DFT results

crystal & space group & theory & result \\
\hline
orthorhombic Lu4O4Se3 & Amm2, No. 38 & r²SCAN & shortest Lu–O bond length 2.16 Å; distance between nearest selenium atoms 2.44 Å \\
monoclinic C14H20Br2O2 & P21/c, No. 14 & r2SCAN+rVV10 & hole effective mass at 3 degrees from the crystallographic c direction 2.1 m0; mh at 3° to the (100) plane normal 2.9 m0; effective mass of holes in the b direction 20 m0 \\
tetragonal Ba3Pd2O7 & I4/mmm, No. 139 & r²SCAN & electron occupation of the 5p subshell per barium atom 5.9; DOS-weighted average of E − EF over occupied Ba 5p states -10.68 eV; electron occupation of the 4d subshell per palladium atom 7.9; DOS-weighted average of E − EF over occupied Pd 4d states -3.73 eV; electron occupation of the 2p subshell per oxygen atom 5.1; DOS-weighted average of E − EF over occupied O 2p states -2.19 eV \\
monoclinic YTiO3F & C2/m, No. 12 & r2SCAN with spin–orbit coupling & spin splitting of the valence band 0.00 meV; valence-band spin-splitting coefficient α 0.00 eV Å; energy separation of the spin-split conduction bands 0.00 meV; linear spin-splitting coefficient of the conduction band 0.00 eV Å \\
tetragonal Hf2AuGa2 & P4/mbm, No. 127 & r²SCAN & imaginary dielectric function ε2 (interband only) at 3 eV 17; imaginary dielectric function ε2 (interband only) at 5 eV 10 \\
tetragonal Ti2Fe2Ir2ZnAl & P-4m2, No. 115 & r²SCAN & elastic modulus c11 352 GPa; elastic modulus c12 79.2 GPa; elastic modulus c13 136 GPa; elastic modulus c33 313 GPa; elastic modulus c44 119 GPa; elastic modulus c66 40.4 GPa \\
monoclinic Tl2Ag2TeS4 & C2/m, No. 12 & r2SCAN with spin–orbit coupling & spin splitting of the valence band 0.00 meV; valence-band spin-splitting coefficient α 0.00 eV Å; energy separation of the spin-split conduction bands 0.00 meV; linear spin-splitting coefficient of the conduction band 0.00 eV Å \\
EuAcAl3O7 & P21 & r²SCAN & E_hull 0.0 meV per atom; cohesion energy 6.45 eV atom⁻¹; density 5.67 g cm⁻³; E_form (SOC) -3.422 eV atom⁻¹ \\